## zincblende gallium bismuthide in F-43m, no. 216, (110) surface plane, 11.2 Å thick film
DFT-PBEsol results
mean nearest-neighbor separation: 2.729 Å
extent of the slab's atomic coordinates along the surface normal: 9.478 Å
shortest interatomic distance d<sub>min</sub>: 2.709 Å

## HgMnSeTe in P3m1, no. 156, (11-20) surface plane, 8.8 Å thick film
DFT-PBEsol results
remark: not the ground state
mean nearest-neighbor separation: 2.546 Å
extent of the slab's atomic coordinates along the surface normal: 7.175 Å
shortest interatomic distance d<sub>min</sub>: 2.426 Å

## cadmium selenide, slab cut parallel to the (10-10) plane, approximately 11 Å thick, with Te on the outermost Se sites
DFT-PBEsol results
mean nearest-neighbor separation: 2.640 Å
thickness d from the bottommost to the topmost atom: 9.894 Å
distance from a substituted site to the nearest host atom in the film: 2.694 Å

## rhombohedral bismuth, (11-20) surface plane, 4.6 Å thick film
DFT-PBE results
mean nearest-neighbor separation: 3.071 Å
extent of the slab's atomic coordinates along the surface normal: 1.925 Å
shortest interatomic distance d<sub>min</sub>: 3.071 Å

## ordered Ge<sub>0.5</sub>Si<sub>0.5</sub>O<sub>2</sub> in Cmmm, no. 65, (010) surface plane, 9.2 Å thick film
DFT-PBEsol results
mean nearest-neighbor separation: 1.801 Å
extent of the slab's atomic coordinates along the surface normal: 8.434 Å
shortest interatomic distance d<sub>min</sub>: 1.705 Å

## ordered Hf<sub>0.5</sub>Ti<sub>0.5</sub>O<sub>2</sub> in P2/c, no. 13, (001) surface plane, 10.2 Å thick film
DFT-PBE results
mean nearest-neighbor separation: 1.951 Å
extent of the slab's atomic coordinates along the surface normal: 8.671 Å
shortest interatomic distance d<sub>min</sub>: 1.843 Å

## β-tin nitride in P6<sub>3</sub>/m, no. 176, (0001) surface plane, 8.7 Å thick film
DFT-PBE results
mean nearest-neighbor separation: 2.031 Å
extent of the slab's atomic coordinates along the surface normal: 7.701 Å
shortest interatomic distance d<sub>min</sub>: 1.973 Å

## NbTaMo2 in Fm-3m, (110) surface, 9.0 Å film
DFT-PBEsol results
mean nearest-neighbor separation: 2.706 Å
extent of the slab's atomic coordinates along the surface normal: 6.667 Å
shortest interatomic distance d<sub>min</sub>: 2.695 Å

## HfZrO4 in I41/a, (110) surface, 7.2 Å film
DFT-PBE results
mean nearest-neighbor separation: 2.023 Å
extent of the slab's atomic coordinates along the surface normal: 5.696 Å
shortest interatomic distance d<sub>min</sub>: 2.007 Å

## L12 Co<sub>3</sub>Ti in Pm-3m, no. 221, (111) surface plane, 6.1 Å thick film
DFT-PBEsol results
mean nearest-neighbor separation: 2.476 Å
extent of the slab's atomic coordinates along the surface normal: 4.041 Å
shortest interatomic distance d<sub>min</sub>: 2.473 Å

## Hg2GeO4 in Fddd, sheet, 2 layers
PBE+D3(BJ) results
mean nearest-neighbor separation: 1.851 Å
thickness d from the bottommost to the topmost atom: 5.159 Å
average layer spacing d<sub>avg</sub>: 3.206 Å

## BiSbSe<sub>2</sub>Te in R3m, no. 160, ultrathin sheet, 3 layers thick
PBE+D3(BJ) results
mean nearest-neighbor separation: 2.904 Å
thickness d from the bottommost to the topmost atom: 26.48 Å
average layer spacing d<sub>avg</sub>: 9.631 Å

## GaTa<sub>2</sub>C MAX phase in P6<sub>3</sub>/mmc, no. 194, (10-10) surface plane, 5.4 Å thick film
DFT-PBEsol results
mean nearest-neighbor separation: 2.268 Å
extent of the slab's atomic coordinates along the surface normal: 5.530 Å
shortest interatomic distance d<sub>min</sub>: 2.124 Å

## ScHf2C3 in P-3m1, (10-10) surface, 5.7 Å film
DFT-PBEsol results
mean nearest-neighbor separation: 2.115 Å
extent of the slab's atomic coordinates along the surface normal: 4.242 Å
shortest interatomic distance d<sub>min</sub>: 2.080 Å

## ordered Cs<sub>0.25</sub>Rb<sub>0.75</sub> in Fm-3m, no. 225, (110) surface plane, 4.0 Å thick film
DFT-PBEsol results
mean nearest-neighbor separation: 4.866 Å
extent of the slab's atomic coordinates along the surface normal: 0.000 Å
shortest interatomic distance d<sub>min</sub>: 4.825 Å

## lanthanum nickel carbide in Amm2, no. 38, (010) surface plane, 4.6 Å thick film
DFT-PBE results
mean nearest-neighbor separation: 1.797 Å
extent of the slab's atomic coordinates along the surface normal: 3.232 Å
shortest interatomic distance d<sub>min</sub>: 1.355 Å

## NbNiSi in F-43m, (110) surface, 7.9 Å film
DFT (LDA) results
mean nearest-neighbor separation: 2.348 Å
extent of the slab's atomic coordinates along the surface normal: 6.116 Å
shortest interatomic distance d<sub>min</sub>: 2.282 Å

## BaNi2PAs in I4mm, (100) surface, 5.9 Å film
DFT-PBEsol results
mean nearest-neighbor separation: 2.421 Å
extent of the slab's atomic coordinates along the surface normal: 4.640 Å
shortest interatomic distance d<sub>min</sub>: 2.142 Å

## molybdenum, (111) surface plane, 7.2 Å thick film
DFT-PBEsol results
mean nearest-neighbor separation: 2.570 Å
extent of the slab's atomic coordinates along the surface normal: 5.883 Å
shortest interatomic distance d<sub>min</sub>: 2.481 Å

## Co<sub>2</sub>Mn in P-3m1, no. 164, (0001) surface plane, 11.8 Å thick film
DFT (LDA) results
remark: doubtful
mean nearest-neighbor separation: 2.353 Å
extent of the slab's atomic coordinates along the surface normal: 9.665 Å
shortest interatomic distance d<sub>min</sub>: 2.336 Å

## MgCaS<sub>2</sub> in R-3m, no. 166, (11-20) surface plane, 5.7 Å thick film
DFT-PBEsol results
mean nearest-neighbor separation: 2.580 Å
extent of the slab's atomic coordinates along the surface normal: 3.937 Å
shortest interatomic distance d<sub>min</sub>: 2.516 Å

## MnFe3 in R-3m, (11-20) surface, 7.2 Å film
DFT-PBEsol results
remark: doubtful
mean nearest-neighbor separation: 2.277 Å
extent of the slab's atomic coordinates along the surface normal: 5.747 Å
shortest interatomic distance d<sub>min</sub>: 2.255 Å

## hcp lanthanum in P6<sub>3</sub>/mmc, no. 194, (10-10) surface plane, 9.5 Å thick film
DFT-PBEsol results
mean nearest-neighbor separation: 3.556 Å
extent of the slab's atomic coordinates along the surface normal: 7.220 Å
shortest interatomic distance d<sub>min</sub>: 3.552 Å

## Au3In in Pmmn, (100) surface, 9.4 Å film
DFT-PBEsol results
mean nearest-neighbor separation: 2.896 Å
extent of the slab's atomic coordinates along the surface normal: 7.446 Å
shortest interatomic distance d<sub>min</sub>: 2.881 Å

## palladium diselenide in Pa-3, no. 205, (010) surface plane, 9.4 Å thick film
DFT-PBE results
mean nearest-neighbor separation: 2.473 Å
extent of the slab's atomic coordinates along the surface normal: 7.870 Å
shortest interatomic distance d<sub>min</sub>: 2.398 Å

## FeB-type titanium monosilicide, (001) surface plane, 7.4 Å thick film
DFT-PBEsol results
mean nearest-neighbor separation: 2.442 Å
extent of the slab's atomic coordinates along the surface normal: 6.571 Å
shortest interatomic distance d<sub>min</sub>: 2.355 Å

## Fe2SSe in P4mm, sheet, 5 layers
PBE+D3(BJ) results
remark: doubtful
mean nearest-neighbor separation: 2.188 Å
thickness d from the bottommost to the topmost atom: 23.04 Å
average layer spacing d<sub>avg</sub>: 5.108 Å

## Cu<sub>2</sub>Co in I4/mmm, no. 139, (001) surface plane, 11.2 Å thick film
DFT-PBE results
mean nearest-neighbor separation: 2.497 Å
extent of the slab's atomic coordinates along the surface normal: 9.271 Å
shortest interatomic distance d<sub>min</sub>: 2.497 Å

## C11b AlCr<sub>2</sub>, (100) surface plane, 4.4 Å thick film
DFT-PBEsol results
remark: doubtful
mean nearest-neighbor separation: 2.339 Å
extent of the slab's atomic coordinates along the surface normal: 3.606 Å
shortest interatomic distance d<sub>min</sub>: 2.218 Å

## Hf2Cd in I4/mmm, (001) surface, 6.9 Å film
DFT-PBE results
mean nearest-neighbor separation: 3.099 Å
extent of the slab's atomic coordinates along the surface normal: 4.416 Å
shortest interatomic distance d<sub>min</sub>: 3.099 Å

## SnGe<sub>2</sub>S<sub>3</sub>Se<sub>3</sub> in P31m, no. 157, ultrathin sheet, 1 ML
PBE+D3(BJ) results
mean nearest-neighbor separation: 2.506 Å
thickness d from the bottommost to the topmost atom: 2.964 Å
a: 6.214 Å

## LiBGeO<sub>4</sub> in I-4, no. 82, (100) surface plane, 6.8 Å thick film
DFT-PBEsol results
mean nearest-neighbor separation: 1.601 Å
extent of the slab's atomic coordinates along the surface normal: 5.233 Å
shortest interatomic distance d<sub>min</sub>: 1.352 Å